Simulation summary

DFT (r2SCAN) gives SnZnRuCo (space group F-43m) a d(log moment)/d(log volume) of 2.57 and an incompressibility K of 162 GPa.
DFT (r2SCAN) predicts that Fe2CaAsP (space group I4mm) has a d(log moment)/d(log volume) of 0.93 and an incompressibility K of 57.6 GPa.
DFT (r2SCAN) gives Pd4Au (space group Immm) a d(log moment)/d(log volume) of 0.67 and an incompressibility K of 177 GPa.
DFT (r2SCAN) predicts that Au5CuMn (space group P4/mmm) has a d(log moment)/d(log volume) of 0.20 and an incompressibility K of 135 GPa.
DFT (r2SCAN) predicts that GaMnCrC (space group P-3m1) has a d(log moment)/d(log volume) of 1.44 and an incompressibility K of 153 GPa.
DFT (r2SCAN) gives Sn3Pt12Mn (space group P4/mmm) a d(log moment)/d(log volume) of 0.42 and an incompressibility K of 222 GPa.
r²SCAN+rVV10 gives AlCaSr2O (space group P4/mmm) a d(log moment)/d(log volume) of -0.10 and an incompressibility K of 45.7 GPa.
DFT (r2SCAN) gives Co2Er3Ge4 (space group C2/m) (remark: 4f moments left out) a d(log moment)/d(log volume) of 2.14 and an incompressibility K of 103 GPa.
DFT (r2SCAN) gives Al2ZnTi3 (space group P4/mmm) a d(log moment)/d(log volume) of 0.84 and an incompressibility K of 118 GPa.
DFT (r2SCAN) gives BiIrCa4 (space group C2/c) a d(log moment)/d(log volume) of -2.54 and an incompressibility K of 28.8 GPa.
DFT (r2SCAN) gives Co2LaAsN (space group Cmcm) a d(log moment)/d(log volume) of 1.60 and an incompressibility K of 138 GPa.
DFT (r2SCAN) gives RuFe2V (space group F-43m) a d(log moment)/d(log volume) of 1.53 and an incompressibility K of 196 GPa.